Calculated properties

Task: estimate the HSE06 on r2SCAN geometries result for an O atom (bonded to 4 In; 3.25 Å from the defect) at an O vacancy holding two H (charge +2; as one H on metal and a hydroxyl; the missing O was bonded to 2 In and 2 Zn; nearest metals Zn at 1.7 Å, Zn at 1.9 Å, In at 2.9 Å, In at 3.4 Å and Ga at 3.5 Å) in amorphous InGaZnO4 (cooled at 270 K/ps) (remark: such values missed their lab check; a learned potential made the glass; includes a lasting rearrangement of the glass).
Answer: quadrupole coupling C_Q of ¹⁷O -3.93 MHz

Task: estimate the r²SCAN result for an O atom (bonded to 2 In and 1 Zn; 2.81 Å from the defect) at an O vacancy (charge +2; the missing O was bonded to 2 In and 1 Zn; nearest metals In at 2.2 Å, Zn at 2.4 Å, In at 2.4 Å, In at 3.1 Å and Zn at 3.2 Å) in amorphous In-Ga-Zn oxide (In:Ga:Zn = 2:1:1) (remark: such values missed their lab check; a learned potential made the glass).
Answer: quadrupole coupling C_Q of ¹⁷O 3.02 MHz and field-gradient asymmetry η 0.70

Q: What does HSE06 on r2SCAN geometries give for an O atom (bonded to 4 In at 2.14 to 2.33 Å) in amorphous InGaZnO_x (In/Ga/Zn molar ratio 10/1/1) (quenched structure 1, no defects) (remark: such values missed their lab check; a learned potential made the glass)?
A: The quadrupole coupling C_Q of ¹⁷O is 1.25 MHz.

Task: estimate the HSE06 on r2SCAN geometries result for an O atom (of a hydroxyl; neighbours Ga at 1.85 Å (which has 5 O), Ga at 2.04 Å (5 O); H at 0.982 Å; 0.98 Å from the defect) at interstitial H (charge +1; as a hydroxyl; nearest metals Zn at 2.4 Å, Ga at 2.4 Å, Ga at 2.5 Å, Ga at 2.5 Å and Zn at 2.6 Å) in amorphous InGaZnO_x (In/Ga/Zn molar ratio 1/3/6) (remark: such values missed their lab check; a learned potential made the glass; includes a lasting rearrangement of the glass).
Answer: quadrupole coupling C_Q of ¹⁷O 6.77 MHz and field-gradient asymmetry η 0.58

Task: estimate the HSE06 on r2SCAN geometries result for an O atom (bonded to 2 Ga and 1 Zn at 1.89 to 1.95 Å) in Ga-Zn-O in the amorphous phase (Ga:Zn at. ratio 1:1) (quenched structure 2, no defects) (remark: such values missed their lab check; a learned potential made the glass).
Answer: quadrupole coupling C_Q of ¹⁷O 3.85 MHz

Q: What does LAK on r2SCAN geometries give for an O atom (bonded to 2 In and 2 Zn; 3.81 Å from the defect) at an O vacancy holding two H (charge +2; as one H on metal and a hydroxyl; the missing O was bonded to 2 In and 2 Zn; nearest metals Zn at 1.8 Å, Zn at 2.3 Å, In at 2.5 Å, In at 2.6 Å and Zn at 2.8 Å) in amorphous In-Zn oxide (In:Zn = 1:3) (remark: such values missed their lab check; a learned potential made the glass)?
A: The quadrupole coupling C_Q of ¹⁷O is 1.85 MHz.

Task: estimate the HSE06 on r2SCAN geometries result for an O atom (bonded to 3 Ga at 1.86 to 1.99 Å) in amorphous InGaZnO_x (In/Ga/Zn molar ratio 1/3/2) (quenched structure 3, no defects) (remark: such values missed their lab check; a learned potential made the glass).
Answer: quadrupole coupling C_Q of ¹⁷O 4.82 MHz

Task: estimate the r²SCAN result for an O atom (bonded to 3 Ga; 2.99 Å from the defect) at an O vacancy holding one H (charge +1; as H on metal; the missing O was bonded to 3 Ga; nearest metals Ga at 1.8 Å, Ga at 1.8 Å, Ga at 2.6 Å, Ga at 3.1 Å and Ga at 3.4 Å) in amorphous Ga2O3 (remark: such values missed their lab check; a learned potential made the glass).
Answer: quadrupole coupling C_Q of ¹⁷O 5.64 MHz and field-gradient asymmetry η 0.23

Q: What does r²SCAN give for an O atom (bonded to 2 In and 1 Ga; 2.88 Å from the defect) at an O vacancy holding one H (charge -1; as H on metal; the missing O was bonded to 3 In; nearest metals In at 1.4 Å, In at 2.1 Å, In at 2.3 Å, Zn at 2.9 Å and Zn at 3.3 Å) in amorphous InGaZnO_x (In/Ga/Zn molar ratio 4/2/3) (remark: such values missed their lab check; a learned potential made the glass; it may ionize in a larger cell; metals trap two of the electrons, and in HSE06 such forms are almost never as stable as charge +1)?
A: The quadrupole coupling C_Q of ¹⁷O is 3.29 MHz and the field-gradient asymmetry η is 0.69.

Task: estimate the HSE06 on r2SCAN geometries result for an O atom (bonded to 1 In, 1 Ga and 1 Zn; 2.53 Å from the defect) at an O vacancy (charge 0; the missing O was bonded to 1 In, 1 Ga and 1 Zn; nearest metals Ga at 1.4 Å, In at 1.8 Å, Zn at 2.4 Å, Zn at 3.2 Å and Zn at 3.3 Å) in amorphous InGaZnO_x (In/Ga/Zn molar ratio 1/1/2) (remark: such values missed their lab check; a learned potential made the glass).
Answer: quadrupole coupling C_Q of ¹⁷O 5.38 MHz

Q: What does HSE06 on r2SCAN geometries give for an O atom (bonded to 3 Ga; 2.56 Å from the defect) at interstitial H (charge +1; as a hydroxyl; nearest metals Ga at 2.5 Å, Ga at 2.5 Å, Ga at 2.7 Å, Ga at 3.3 Å and Ga at 3.5 Å) in In-Ga-O in the amorphous phase (In:Ga at. ratio 1:2) (remark: such values missed their lab check; a learned potential made the glass)?
A: The quadrupole coupling C_Q of ¹⁷O is 4.71 MHz.

Q: What does r²SCAN give for an O atom (bonded to 2 In and 2 Zn; 3.59 Å from the defect) at interstitial H (charge +1; as a hydroxyl; nearest metals Zn at 2.3 Å, Zn at 2.6 Å, In at 2.6 Å, In at 2.6 Å and Ga at 2.8 Å) in amorphous InGaZnO_x (In/Ga/Zn molar ratio 5/1/3) (remark: such values missed their lab check; a learned potential made the glass)?
A: The quadrupole coupling C_Q of ¹⁷O is -2.26 MHz and the field-gradient asymmetry η is 0.69.